Calculated properties

HgZnTe₂ (space group P3m1); PET-OMat-S (machine-learned potential); lowest optical phonon at the zone centre (negative if imaginary): 27.53 cm⁻¹
GaAlP₂ (space group P4̄m2), uniaxial ε_[001] = +1.5%, ε_⊥ = 0; DFT (PBEsol); energy relative to the unstrained cell: 1.742 meV/atom; uniaxial stress, positive in tension: 1.948 GPa